Simulation summary

zinc-blende boron phosphide, substitutional Cr impurity at the B site
functional: r²SCAN
number of unpaired electrons per defect of charge +1: 2
number of unpaired electrons per defect of charge 0: 3
local magnetic moment on the Cr atom in charge state +1, within its PAW sphere: 1.97 μB
local magnetic moment on the Cr atom in charge state 0, within its PAW sphere: 2.32 μB